Computed values

Calculations on Ag2ThAu2Se4 (C2/m) with r2SCAN yield a mean distance from the Ag site to its 11 nearest neighbours of 3.232 Å.